Simulation summary

When the reaction O-Hf(OEt)3* → O-HfH(OEt)2* + MeCH=O (β-hydride elimination; following O-H* + Hf(OEt)4 → O-Hf(OEt)3* + EtOH; the grafted Hf is bonded to one O and one OH of the surface) on hydroxylated α-cristobalite SiO2(101) with 4.9 single silanols per nm² (1.63 nm² cell) is calculated with r2SCAN+rVV10, the length of the new Hf-H bond in the product is 1.87 Å.